DFT results

Sn4Hg2S3Te3 (Pm), at p = 4 GPa; HSE06 hybrid DFT; cell volume per atom 27 Å3/atom
Nb3TeBr7 (P3m1); r²SCAN+D3(BJ); cell volume per atom 27 Å3/atom
In5BiS9 (Cm); r²SCAN+D3(BJ); cell volume per atom 23 Å3/atom
WIrCu4 (F-43m); rSCAN (remark: doubtful: it includes the strain energy of another functional's geometry); ΔEf 0.1 eV/atom
Fe4RhPd3 (P4/mmm); GGA-PBEsol; cell volume per atom 13 Å3/atom
Mg3Lu4Ga (P4/mmm), using the Mg3Y4Ga cell parameters; r2SCAN meta-GGA; theoretical electronic band gap 0.0 eV
PbZn7O8 (P3m1); GGA-PBEsol; theoretical Eg^dir 1.985 eV
VNi7 (I4/mmm); WC; N(E) within ~0.2 eV of EF 1.272 states/eV per atom
B2PSb (Pmc21); r²SCAN+rVV10 (remark: doubtful: it includes the strain energy of another functional's geometry); ΔEf 0.0 eV/atom
RbCoO2 (P63/mmc); PET-OMat-S (machine-learned potential); C44 52.18 GPa; Poisson's ratio (Hill) 0.179; isotropic aggregate VP 6.077 km s⁻¹; S-wave velocity of the polycrystalline material 3.801 km s⁻¹; elastic Debye temperature θD 538.0 K
ordered In0.5Al0.5S (Cm); r2SCAN meta-GGA; electron effective mass m* 0.26 mₑ
In3Al2P2N2As (Pm), +1% [001] uniaxial strain; HSEsol; theoretical electronic band gap 0.0 eV
HgN3 (P21/c), at 1 GPa; B1WC; theoretical electronic band gap 3.4 eV
Ti4RuAu (P4/mmm); MACE-MPA-0 (machine-learned potential) (remark: without LO-TO splitting); ω_max(Γ) 301 cm-1
InGa3P3Sb (P3m1); BEEF-vdW; cell volume per atom 25 Å3/atom
Sc2Ir3Sn2 (R3m); MACE-MPA-0 (machine-learned potential); cell volume per atom 19 Å3/atom